Simulation summary

PBE+D3(BJ) gives CuIn (space group Pm$\bar{3}$m, cubic) (remark: doubtful: it includes the strain energy of another functional's geometry) a relative energy vs. the P4/mmm polymorph of 7.48 meV atom⁻¹.

PBEsol gives Sr$_{2}$HfSnO$_{6}$ (space group I4/m, tetragonal) a relative energy vs. the P4/mmm polymorph of -40.24 meV atom⁻¹.

LAK predicts that NaLaTi2O6 (space group Imm2) (remark: doubtful: it includes the strain energy of another functional's geometry) has a relative energy vs. the P4/mmm polymorph of 5.58 meV atom⁻¹.

LAK gives CdHgSe2 (space group P4/mmm) (started as Amm2) (remark: doubtful: it includes the strain energy of another functional's geometry) a relative energy vs. the P4/mmm polymorph of 0.01 meV atom⁻¹.

MACE-MPA-0+D3(BJ) (machine-learned potential) gives CaSrSn$_{2}$O$_{6}$ (space group Amm2, orthorhombic) a relative energy vs. the P4/mmm polymorph of -9.07 meV atom⁻¹.

LDA predicts that SrCaZr2O6 (space group Cmmm) (remark: doubtful: it includes the strain energy of another functional's geometry) has a relative energy vs. the P4/mmm polymorph of -76.39 meV atom⁻¹.

PBEsol predicts that ordered CdS$_{0.5}$Se$_{0.5}$ (space group P4/mmm, tetragonal) (relaxed from a Pmm2 structure) has a relative energy vs. the P4/mmm polymorph of 0.00 meV atom⁻¹.

r²SCAN predicts that Pb$_{2}$ZrTiO$_{6}$ (space group P4mm, tetragonal) has a relative energy vs. the P4/mmm polymorph of -49.50 meV atom⁻¹.

PBE gives InSb (space group Cmcm, orthorhombic) (remark: doubtful: it includes the strain energy of another functional's geometry) a relative energy vs. the P4/mmm polymorph of -100.5 meV atom⁻¹.

SevenNet-l3i5 (machine-learned potential) predicts that Ca$_{2}$ZrTiO$_{6}$ (space group Fm$\bar{3}$m, cubic) has a relative energy vs. the P4/mmm polymorph of -17.51 meV atom⁻¹.

vdW-DF-cx gives Pb2HfNbO6 (space group R3m) (remark: doubtful: it includes the strain energy of another functional's geometry) a relative energy vs. the P4/mmm polymorph of 8.65 meV atom⁻¹.

PBE gives ThCr2Si2-type BaPd$_{2}$As$_{2}$ (space group I4/mmm, tetragonal) (initial space group I4/mmm) (remark: doubtful: it includes the strain energy of another functional's geometry) a relative energy vs. the P4/mmm polymorph of 9.34 meV atom⁻¹.